Simulation summary

r2SCAN+rVV10 gives Fm-3m lanthanum phosphide (100) on a Fm-3m hafnium oxide (111) substrate a work of separation per unit area of 0.84 J/m2, a d_min (film–substrate) of 2.48 Å and an interface dipole potential step ΔV of -0.45 eV.
r2SCAN predicts that TiW/silica (remark: a learned potential made the glass) has an EWF of 3.731 eV and a vacuum WF of the gate electrode with the dielectric removed of 3.519 eV.
r2SCAN+rVV10 predicts that I4mm BaSrTi2O6(110) [perovskite (100)] on I4/mmm XeF2(101) has a work of separation per unit area of 0.72 J/m2, a d_min (film–substrate) of 2.12 Å and an interface dipole potential step ΔV of 0.80 eV.
r2SCAN+rVV10 predicts that P42/mmc platinum(II) sulfide (100) on a P-3m1 hafnium disulfide (0001) substrate has a work of separation per unit area of 0.87 J/m2, a d_min (film–substrate) of 2.41 Å and an interface dipole potential step ΔV of -0.09 eV.
r2SCAN with HSE06 band edges gives CdCr/zirconia (remark: a learned potential made the glass; doubtful) a p-type Schottky barrier height of 4.038 eV.
r2SCAN predicts that a HfRh contact on diamond (001) has a specific interfacial energy of 3.11 J/m2.
r2SCAN predicts that C in place of Si at the interface of CoSi2(111) on Si(111), type A (1.95×10¹⁴ per cm²) (remark: another sort of site lies lower; the contact is strongly strained; a lone dopant may differ; an idealized interface; this method failed its lab check) has an energy for Si-site substitution in the CoSi2 interior with respect to the main interfacial site of 1.73 eV.
r2SCAN+rVV10 predicts that Pm-3m LaZn(100) on Fm-3m SnF3(100) (remark: this method failed a lab check: work of separation) has a work of separation per unit area of 4.33 J/m2.
r2SCAN gives the interface between Al2Mg2O5 and 1L molybdenum ditelluride (remark: a learned potential made the glass; this method failed its lab check) a density of the dielectric of 2.834 g cm⁻³ and an ε∞ of the gate dielectric of 2.681.
r2SCAN predicts that an AuCu3 contact on Ga2AsP (110) has a specific interfacial energy of 0.94 J/m2.
r2SCAN+rVV10 with HSE06 band edges predicts that R3m NiS(10-11) on P42/mnm NiF2(100) (remark: this method failed a lab check: a barrier's change between two metals on one substrate) has an n-type Schottky barrier height of 2.41 eV and a p-type Schottky barrier height of 3.58 eV.
r2SCAN with HSE06 band edges predicts that MgIr2 on GaN(000-1) (remark: this method failed its lab check) has an n-type Schottky barrier height of 1.65 eV and a p-type Schottky barrier height of 1.50 eV.
r2SCAN gives a Ti2Pd3 contact on aluminum antimonide (001) a specific interfacial energy of 0.13 J/m2.
a dielectric-dependent hybrid with spin–orbit coupling predicts that the β-Al0.75In0.25GaO3/β-AlGaO3 heterojunction on β-AlGaO3(−201) has a conduction-band offset (β-AlGaO3 minus β-Al0.75In0.25GaO3) of 0.382 eV, a computed band gap of β-Al0.75In0.25GaO3 of 5.637 eV and a computed band gap of β-AlGaO3 of 6.335 eV.
r2SCAN+rVV10 gives I4/mmm diplatinum silicide (100) on an I-42m copper zinc germanium sulfide (110) substrate a d_min (film–substrate) of 2.33 Å and an interface dipole potential step ΔV of -0.23 eV.
r2SCAN with HSE06 band edges predicts that a Ti3Ga contact on SiGe (001) (remark: this method failed its lab check) has an n-type Schottky barrier height of 0.60 eV and a p-type Schottky barrier height of 0.44 eV.